r2SCAN+rVV10 gives the reaction MoO2Cl2 → MoO2Cl* + Cl* at a full inhibitor layer of (dimethylamino)trimethylsilane (bound by SiMe3(NMe2) + H* → SiC3H9* + C2H7N; 3.1 per nm²) on monoclinic HfO2(-111) hydroxylated to 2.3 OH/nm² at terminal sites and 2.3 OH/nm² at bridging sites (in-plane cell area 1.31 nm²) (remark: not checked against measurements; in the adsorbed product the ligand only bridges to the surface) a ΔE, separated reactants → adsorbed products of -0.81 eV.